crystal  system  functional  remark  EB(Hf 4f7/2) (adsorbate-free surface E_vac = 0, calibrated to one experimental line) [eV]
hydroxylated monoclinic HfO2(-111), with 2.3 terminal OH and 2.3 bridging OH per nm²  surface Hf atom (bonded to 6 O, and to N of the adsorbate; 1.5 Å below the adsorbate-free surface's top heavy atom) beside intact adsorbed HfCp(NMe2)3, coverage 0.76 per nm²  HSE06 ΔSCF on r2SCAN+rVV10 geometries  its lab check passed, but had no case like this; its calibration, in a metal, may not carry over; less sure for a transition metal in a compound  21.46